First-principles data

- CuSnO2 in P4mm, sheet, 2 layers: PBE+D3(BJ) electron work function 5.12 eV
- PbFCl-type BaFCl, selenium substitutional on chlorine, on 1 of 8 sublattice sites: mBJ M<sub>tot</sub> per cell 1 μB, maximum site-projected spin moment 0.612 μB